Computed values

| formula | symmetry | system | method | remark | result |
|---|---|---|---|---|---|
| stannite-type Cu₂ZnGeS₄ | - | S 2p3/2 core level | HSE06 | - | binding energy relative to the valence band maximum 161.55 eV |
| GaSbO₄ | P2₁/c | at 300 K | r²SCAN | - | median mean free path of heat-carrying phonons 46 nm; thermal-conductivity-weighted median phonon group velocity 3.8 km/s; median relaxation time τ of the heat carriers 11 ps |
| Ba₅Sb₄ | Cmce | hole carriers | r²SCAN with spin–orbit coupling | The undoped crystal's own electrons and holes change the coefficient by 10 μV/K or more up to 10¹⁹ per cm³ at 600 K and up to 10²⁰ at 900 K, and the second set's often at heavier doping and lower temperature too. Those values hang on the gap, and on giving electrons and holes the same relaxation time. r2SCAN usually makes a gap too narrow. HSE06 gives these bands a gap of 0.69 eV | Seebeck coefficient (1e+18 cm⁻³ doping, 600 K) 195 uV/K; Seebeck coefficient (1e+19 cm⁻³ doping, 600 K) 323 uV/K; Seebeck coefficient (1e+20 cm⁻³ doping, 600 K) 178 uV/K; Seebeck coefficient (1e+21 cm⁻³ doping, 600 K) 18 uV/K |
| YScO₂(O₂) | Cm | - | r²SCAN | - | Y root mean square displacement (1D RMSD) at 298 K 0.061 angstrom; Sc root mean square displacement (1D RMSD) at 298 K 0.065 angstrom; O root mean square displacement (1D RMSD) at 298 K 0.074 angstrom |
| Na2CdSn | P63/mmc | - | r²SCAN with spin–orbit coupling | The undoped crystal's own electrons and holes change the coefficient by 10 μV/K or more up to 10²⁰ per cm³ at 300 K, up to 10²⁰ at 600 K and up to 10²⁰ at 900 K, and the second set's often at heavier doping and lower temperature too. Those values, of which some even have their sign reversed, hang on the overlap, and on giving electrons and holes the same relaxation time. r2SCAN can close a real gap. HSE06 gives these bands no gap | intrinsic a-axis thermopower at 300 K 3 uV/K; intrinsic a-axis thermopower at 600 K 16 uV/K; intrinsic a-axis thermopower at 900 K 24 uV/K; thermoelectric power of the undoped crystal parallel to the c axis at 300 K -57 uV/K; thermoelectric power of the undoped crystal parallel to the c axis at 600 K -99 uV/K; thermoelectric power of the undoped crystal parallel to the c axis at 900 K -133 uV/K |
| Ba₃Al₄O₉ | P-1 | - | r²SCAN | - | E above hull 0.0 meV atom⁻¹; energy of cohesion 6.15 eV/atom; volumetric mass density 4.34 g/cm³ |
| CaTi4O9 | P4/n | at 300 K | r²SCAN | - | median mean free path of heat-carrying phonons 22 nm; thermal-conductivity-weighted median phonon group velocity 2.8 km/s; median relaxation time τ of the heat carriers 6.9 ps |
| ordered Mg₀.₁₂₅Zn₀.₈₇₅Se | F-43m | electron carriers | r²SCAN with spin–orbit coupling | - | Seebeck coefficient (1e+18 cm⁻³ doping, 300 K) -240 uV/K; Seebeck coefficient (1e+19 cm⁻³ doping, 300 K) -86 uV/K; Seebeck coefficient (1e+20 cm⁻³ doping, 300 K) -23 uV/K |
| CoV₂S₄ | C2/m | - | r²SCAN | without LO-TO splitting | top zone-centre optical mode 391 cm-1 |
| AgIn₂AsS₂ | I-4m2 | - | r²SCAN with spin–orbit coupling | The undoped crystal's own electrons and holes change the coefficient by 10 μV/K or more up to 10¹⁹ per cm³ at 600 K and up to 10²⁰ at 900 K, and the second set's often at heavier doping and lower temperature too. Those values, of which some even have their sign reversed, hang on the gap, and on giving electrons and holes the same relaxation time. r2SCAN usually makes a gap too narrow. HSE06 gives these bands a gap of 0.77 eV | intrinsic a-axis thermopower at 300 K -334 uV/K; intrinsic a-axis thermopower at 600 K -160 uV/K; intrinsic a-axis thermopower at 900 K -108 uV/K; thermoelectric power of the undoped crystal parallel to the c axis at 300 K -338 uV/K; thermoelectric power of the undoped crystal parallel to the c axis at 600 K -174 uV/K; thermoelectric power of the undoped crystal parallel to the c axis at 900 K -135 uV/K |
| Zr2SeS3 | C2/m | at 300 K | r²SCAN+rVV10 | - | median velocity of phonons carrying heat along the best-conducting direction 3.2 km/s; median lifetime of the phonons responsible for heat conduction along the easiest heat-flow direction 22 ps |
| CaGaIrO₆ | P-31c | at 300 K | r²SCAN | - | lattice thermal conductivity (kL) 4.2 W/m-K; lattice thermal conductivity without isotope scattering 4.2 W/m-K; lattice thermal conductivity at a crystallite size of 100 nm 3.0 W/m-K; lattice component of thermal diffusivity 1.7 mm²/s; isochoric heat capacity Cv 2.54 MJ/(m³ K); heat-capacity-weighted anharmonic linewidth-to-frequency ratio in percent 3.2 |
| CaTiN2 | Pmmn | at 300 K | r²SCAN | - | cubic force at classical thermal amplitudes (% of harmonic) 13; percentage share of four-phonon interactions in the scattering of heat-conducting phonons 12; percentage of lattice thermal conductivity from wave-like tunnelling 5 |
| ZrIn3 | I4/mmm | - | r²SCAN | - | avg. on-site spring constant k of Zr 126 N/m; avg. on-site spring constant k of In 87 N/m |
| Ba₃Ga₂N₄ | Pnna | - | r²SCAN | - | Ba root mean square displacement (1D RMSD) at 298 K 0.103 angstrom; Ga root mean square displacement (1D RMSD) at 298 K 0.080 angstrom; N root mean square displacement (1D RMSD) at 298 K 0.102 angstrom |
| Dy2GeO5 | C2/c | - | r²SCAN | - | ε∞ 3.51; ionic dielectric constant ε_ion 8.10; refractive index (RI) 1.87; n_max − n_min 0.024; below-gap reflectance 0.092; electronic polarizability volume 12.2 Å³ per formula unit |
| YS₂ | C2/m | electron carriers | r²SCAN with spin–orbit coupling | - | (PF/τ)_max (300 K, abs(S) ≥ 100 μV/K) 4.0 ×10¹⁰ W/(m K² s) |
| SrIrP | P2₁3 | - | r²SCAN | - | Sr root mean square displacement (1D RMSD) at 0 K 0.042 angstrom; Ir root mean square displacement (1D RMSD) at 0 K 0.031 angstrom; P root mean square displacement (1D RMSD) at 0 K 0.046 angstrom |
| chalcopyrite AgAlTe₂ | - | electron carriers | PBEsol on HSE06 bands with spin–orbit coupling | - | a-axis conductivity mass at 300 K 0.16 m_e; conductivity effective mass along the c axis at 300 K 0.15 m_e |
| orthoferrite YbFeO₃ | - | - | r²SCAN+U | - | formation energy from the elements -2.6 eV/atom |
| Gd6BiO12 | R-3 | Bi 4f core level, reference: bismuth, in space group 166 | r²SCAN | - | binding energy with respect to EF 156.40 eV; core-level shift (CLS) -0.60 eV; initial-state term of the binding energy shift ΔEB -1.40 eV; screening contribution to the core-level shift 0.80 eV |
| SrMg₂Pd | Cmcm | - | r²SCAN | - | Sr root mean square displacement (1D RMSD) at 298 K 0.118 angstrom; Mg root mean square displacement (1D RMSD) at 298 K 0.120 angstrom; Pd root mean square displacement (1D RMSD) at 298 K 0.115 angstrom |
| Ag₂CuPO₄ | P1 | - | HSE06 with spin–orbit coupling | - | intrinsic S at 900 K -645 uV/K |
| half-Heusler GdPdBi | - | at 300 K | r²SCAN+rVV10 | - | cubic force at classical thermal amplitudes (% of harmonic) 17; percentage share of four-phonon interactions in the scattering of heat-conducting phonons 9; percentage of lattice thermal conductivity from wave-like tunnelling 1 |
| BiNi₂InO₆ | R3 | at 300 K | r²SCAN+U | - | κL,a 12 W/m-K; b-axis lattice thermal conductivity 12 W/m-K; lattice thermal conductivity κl in the c direction 12 W/m-K |
| Ag₂Bi₂O₂SeS | P4mm | hole carriers | r²SCAN with spin–orbit coupling | The undoped crystal's own electrons and holes change the coefficient by 10 μV/K or more up to 10¹⁸ per cm³ at 600 K and up to 10¹⁹ at 900 K, and the second set's often at heavier doping and lower temperature too. Those values, of which some even have their sign reversed, hang on the gap, and on giving electrons and holes the same relaxation time. r2SCAN usually makes a gap too narrow. HSE06 gives these bands a gap of 0.92 eV | Seebeck coefficient (1e+18 cm⁻³ doping, 900 K) -100 uV/K; Seebeck coefficient (1e+19 cm⁻³ doping, 900 K) 329 uV/K; Seebeck coefficient (1e+20 cm⁻³ doping, 900 K) 350 uV/K; Seebeck coefficient (1e+21 cm⁻³ doping, 900 K) 172 uV/K |
| Sr₆La₂Al₅Ta₃O₂₄ | R-3m | - | r²SCAN | has imaginary modes | min. phonon freq. (imag. as negative) -83 cm-1; highest phonon frequency ω_max 879 cm-1 |
| ordered Mg₀.₅Zn₀.₅Se | P-4m2 | - | r²SCAN+rVV10 | - | directionally averaged linear thermal expansion coefficient αL at 100 K 2.0 ppm/K; directionally averaged linear thermal expansion coefficient αL at 200 K 5.2 ppm/K; directionally averaged linear thermal expansion coefficient αL at 300 K 6.2 ppm/K; directionally averaged linear thermal expansion coefficient αL at 400 K 6.6 ppm/K; directionally averaged linear thermal expansion coefficient αL at 500 K 6.8 ppm/K; directionally averaged linear thermal expansion coefficient αL at 700 K 7.0 ppm/K |
| VWMo | I4mm | - | r²SCAN | - | relative increase in electrical resistivity with temperature at 300 K 0.39 % per K; 77 K resistivity 0.40 uOhm cm; ρ_wire (8 nm, 300 K, best of three axes) 16 uOhm cm; current-weighted electron mean free path at 300 K 23 nm; Drude lifetime τD at T = 300 K 26 fs; κel at 300 K from the Wiedemann–Franz relation 180 W/m-K |
| ZrCuSiAs-type LaZnAsO | - | - | r²SCAN | - | u_rms,∥c(O, 298 K) 0.096 angstrom; rms displacement of O perpendicular to c at 298 K 0.079 angstrom |
| C₅H₉N₂O₈Y | C222₁ | - | r²SCAN | - | na 1.574; refractive index for light polarized along the b axis 1.611; refractive index for light polarized along the c axis 1.537 |
| Ta₃N₅ | Cmcm | electron carriers | r²SCAN with spin–orbit coupling | - | (PF/τ)_max (300 K) 7.4 ×10¹⁰ W/(m K² s); (PF/τ)_max (600 K) 22 ×10¹⁰ W/(m K² s); (PF/τ)_max (900 K) 44 ×10¹⁰ W/(m K² s) |